Computed values

1. Si→Ni substitution (Si in place of Ni) at the Σ3 (112)[1-10] symmetric tilt GB in CsCl-structure NiAl, on a Ni site at a distance of 1.3 Å from the grain boundary plane, 1 solute atom per 0.80 nm² of boundary: r²SCAN (remark: not checked against measurements) segregation energy from a substitutional site in bulk NiAl (negative if bound) -0.60 eV